First-principles data

SrAu2Ga2 in P4/nmm, neutral Au vacancy (4-fold site), 30-atom cell, from the pure elements by HSE06 (remark: doubtful: it includes the strain energy of another functional's geometry) => energy of formation 1.07 eV
SnPtS₂Te₂ in Pm, neutral Sᵢ, 24-atom simulation cell, with respect to the elemental phases by r2SCAN+rVV10+SOC (remark: doubtful: it includes the strain energy of another functional's geometry) => energy of formation 0.97 eV
YRuAl₁₁ in P-1, neutral V(Al) (next to 8 Al and 2 Ru), 26-atom simulation cell, with respect to the elemental phases by PET-OMAD-S (machine-learned potential) => energy of formation 0.40 eV
MgInVCl₆ in P312, neutral Vac(Cl), 27-atom simulation cell, with respect to the elemental phases by r2SCAN (remark: doubtful: the reference from which the result counts may be unsound) => energy of formation 2.03 eV
RuIr3 in Pm-3m, neutral Ir-on-Ru antisite, 32-atom cell, Ru-rich by PET-OMat-S (machine-learned potential) => energy of formation 0.14 eV
Sr2CuO2Cl2 in I4/mmm, neutral Sr vacancy, 35-atom cell, from the pure elements by r2SCAN => energy of formation 7.28 eV
Ca₂IrPd₃Ga₄ in P-4m2, neutral Irᵢ, 30-atom simulation cell, with respect to the elemental phases by r2SCAN => energy of formation 0.95 eV
Ga₂AlPSb₂ in I-4m2, neutral Ga(Sb), 30-atom simulation cell, with respect to the elemental phases by LDA (remark: doubtful: it includes the strain energy of another functional's geometry) => energy of formation 1.68 eV
TaSiTe in P4/nmm, neutral Si-on-Ta antisite, 24-atom cell, from the pure elements by SG4 (remark: doubtful: it includes the strain energy of another functional's geometry) => energy of formation 2.61 eV
VAu in P4/nmm, neutral Au(V), 32-atom cell, V-rich growth conditions by HSE06 (remark: doubtful: it includes the strain energy of another functional's geometry) => energy of formation 0.05 eV
Ru2Rh3CoAl6 in I4/mmm, neutral Ru-on-Rh antisite (site 2 of 2), 24-atom cell, from the pure elements by r2SCAN-L (remark: doubtful: it includes the strain energy of another functional's geometry) => energy of formation 0.70 eV
V₃O₇ in Pmmn, neutral Vac(V) (7-fold site), 40-atom cell, V-rich growth conditions by BEEF-vdW (remark: doubtful: it includes the strain energy of another functional's geometry) => energy of formation 8.93 eV